According to optB88-vdW, Cu₂HfSe₂S (P2₁/m) has a hole effective mass mh* harmonically averaged over directions of 0.392 m_0.

According to optPBE-vdW, BaBi₂O₆ (Fddd) has a hole effective mass mh* harmonically averaged over directions of 2.012 m_0.

According to r2SCAN+rVV10, a free-standing 2D crystal of CaPb₂O₂Cl₂ (C2/m) (2-layer-thick film) (remark: doubtful) has a hole effective mass mh* harmonically averaged over directions of 5.862 m_0.

According to r2SCAN+rVV10, a sheet of Pt3SeS5 (Cm) (2 layers) has a hole effective mass mh* harmonically averaged over directions of 0.766 m_0.

At the DFT (r2SCAN) level, ordered Li₂Ta₀.₅Nb₀.₅VS₄ (Imm2) (remark: doubtful: the gap is so narrow that the bands may be inverted) shows a hole effective mass mh* harmonically averaged over directions of 0.802 m_0.

According to hybrid DFT (HSE06), RbCl2F (P4/mmm) has a hole effective mass mh* harmonically averaged over directions of 2.593 m_0.

At the SOGGA level, gamma-silicon nitride (remark: doubtful) shows a hole effective mass mh* harmonically averaged over directions of 0.756 m_0.

According to DFT (PBEsol), ordered In₀.₅Ga₂Al₀.₅AsN₂ (P1) has a hole effective mass mh* harmonically averaged over directions of 0.891 m_0 and an E_mix (ref. InGa₄AlN₆ and InGa₄AlAs₆, both P3) of 119.1 meV per atom.

At the DFT (PBEsol) level, YBiO₂Se (Cmcm) shows a hole effective mass mh* harmonically averaged over directions of 0.574 m_0, a G_VRH of 34.80 GPa, a VRH Young's modulus of 91.85 GPa, a highest Γ-point phonon frequency of the simulation cell of 551.5 cm⁻¹, an E_mix (ref. Bi₂O₂Se and Y₂O₂Se, both I4/mmm) of 16.33 meV per atom and a VRH Poisson's ratio of 0.320.

At the DFT (r2SCAN) level, Mg2Cd2HgS5 (Cm) shows a hole effective mass mh* harmonically averaged over directions of 0.532 m_0.

At the HSE06+D3(BJ) level, ScAsS₃ (P2₁/m) shows a hole effective mass mh* harmonically averaged over directions of 0.580 m_0, a G_VRH of 24.58 GPa, a VRH Young's modulus of 62.27 GPa, a highest Γ-point phonon frequency of the simulation cell of 383.2 cm⁻¹ and a VRH Poisson's ratio of 0.267.

At the rVV10 level, a free-standing 2D crystal of germanium diarsenide (GeAs₂) (Pbam) (1L) shows a hole effective mass mh* harmonically averaged over directions of 0.617 m_0.

At the DFT (r2SCAN) level, HfMoO4 (I41/amd) shows a hole effective mass mh* harmonically averaged over directions of 2.056 m_0 and a largest local spin magnetic moment μ_spin of 1.447 μ_B.

At the MGGAC level, Zn2GaPN4 (Pmn21) shows a hole effective mass mh* harmonically averaged over directions of 1.124 m_0.

At the hybrid DFT (HSE06) level, CaCd₂TeO₆ (R3) shows a hole effective mass mh* harmonically averaged over directions of 3.595 m_0.

According to vdW-DF-cx, SrCa₄MgO₆ (C2/m) has a hole effective mass mh* harmonically averaged over directions of 0.846 m_0.

According to mBJ, SrGaTaO5 (C2/c) has a hole effective mass mh* harmonically averaged over directions of 3.629 m_0.

At the DFT-LDA level, BaGa₄O₇ (P6₃/m) shows a hole effective mass mh* harmonically averaged over directions of 1.709 m_0.

At the DFT (PBEsol) level, SrCaMg4O6 (C2) shows a hole effective mass mh* harmonically averaged over directions of 0.859 m_0 and an E_mix (ref. SrCa₅O₆ and SrMg₅O₆, both C2/m) of 37.87 meV per atom.

According to PBEsol+D3(BJ), Mg₅ZnGe₃O₁₂ (P1) (remark: doubtful) has a hole effective mass mh* harmonically averaged over directions of 6.914 m_0.

At the hybrid DFT (HSE06) level, NiC₄N₂H₈O₄ (C2/m) shows a hole effective mass mh* harmonically averaged over directions of 1.297 m_0 and a largest local spin magnetic moment μ_spin of 1.736 μ_B.

According to DFT-LDA, a free-standing 2D crystal of In₂Ga₄Te₅Se (Cm) (2-layer-thick film) has a hole effective mass mh* harmonically averaged over directions of 0.664 m_0.

According to DFT (PBEsol), BaLaS₂F (P4/nmm) has a hole effective mass mh* harmonically averaged over directions of 1.341 m_0, a G_VRH of 10.23 GPa, a VRH Young's modulus of 28.89 GPa, a c11 of 100.9 GPa and a c12 of 39.02 GPa.

According to TASK, K₅AuCl₄ (C2/m) has a hole effective mass mh* harmonically averaged over directions of 2.712 m_0.